{"compound": "MgHg2Te3", "space_group": "Cmc2_1", "method": "PET-MAD-S 1.6+D3(BJ) (machine-learned potential)", "lowest zone-center optical phonon frequency (negative if imaginary) [cm⁻¹]": 19.17}